MnFe6Co (P4/mmm) by DFT (PBE) → frequency of the lowest Γ-point optical mode (negative values denote imaginary frequencies) 174.7 1/cm
PbCd2SSe2 (P-3m1), (0001) biaxial strain, ε_∥ = +3.6%, ε_⊥ = 0 by DFT (PBE) → frequency of the lowest Γ-point optical mode (negative values denote imaginary frequencies) -84.91 1/cm
FeNiGe2O6 (R-3) by MACE-MPA-0 (machine-learned potential) (remark: not the ground state) → frequency of the lowest Γ-point optical mode (negative values denote imaginary frequencies) 146.1 1/cm
BaCaYAsO6 (F-43m) by MACE-MPA-0 (machine-learned potential) → frequency of the lowest Γ-point optical mode (negative values denote imaginary frequencies) -139.9 1/cm
TiSiO4 (Pmn21) by rigid-ion Morse (force field) → frequency of the lowest Γ-point optical mode (negative values denote imaginary frequencies) -34.70 1/cm
BaTe3 (P-421m) by DFT (PBEsol) → frequency of the lowest Γ-point optical mode (negative values denote imaginary frequencies) 10.82 1/cm
NbMo3N4 (P-3m1) by PET-MAD-S 1.6 (machine-learned potential) → frequency of the lowest Γ-point optical mode (negative values denote imaginary frequencies) 70.85 1/cm
Sn3ZnO4 (Pmm2) by PBE+D3(BJ) → frequency of the lowest Γ-point optical mode (negative values denote imaginary frequencies) 59.12 1/cm, average high-frequency dielectric constant 7.298, mean long-wavelength refractive index 2.701
GaAl5N6 (Pm) by PET-OMAD-S (machine-learned potential) → frequency of the lowest Γ-point optical mode (negative values denote imaginary frequencies) 150.0 1/cm
NbWAl6 (P4/mmm) by PET-OMAD-S (machine-learned potential) → frequency of the lowest Γ-point optical mode (negative values denote imaginary frequencies) 115.2 1/cm
H4CaMgO4 (C2/m) by r2SCAN+D3(BJ) → frequency of the lowest Γ-point optical mode (negative values denote imaginary frequencies) -317.0 1/cm
NbZn2 (Fd-3m) by MACE-MPA-0 (machine-learned potential) → frequency of the lowest Γ-point optical mode (negative values denote imaginary frequencies) 104.0 1/cm